DFT results

At the LAK on r²SCAN geometries level, an O atom (bonded to 2 In and 1 Ga; 2.86 Å from the defect) at an O vacancy (charge 0; the missing O was bonded to 2 Ga and 1 Zn; nearest metals Zn at 1.5 Å, Ga at 1.5 Å, Ga at 2.6 Å, In at 3.3 Å and In at 3.8 Å) in reduced-density amorphous InGaZnO4 (ρ = 5.24 g cm⁻³) (remark: such values missed their lab check; a learned potential made the glass; includes a lasting rearrangement of the glass; the sign means little, as η is near 1) shows a ¹⁷O NMR quadrupolar coupling parameter C_Q of 2.65 MHz.